First-principles data

O interstitial near the amorphous HfO2/amorphous In3GaZn2O8 interface, layer: amorphous HfO2, distance from interface 1: 2.8 Å, bonded atoms: 3 Hf + 1 O (charge +2), 3 Hf (charge -2) | HISS (remark: one site in one model; one charge is only metastable; the glass itself may hold the carrier; the defect moves or rebonds away from this site; a charge may be bound only by the small cell; the same calculation in HSE06 missed its lab check) | defect level (+1/0) above EV of a-In3GaZn2O8: -0.07 eV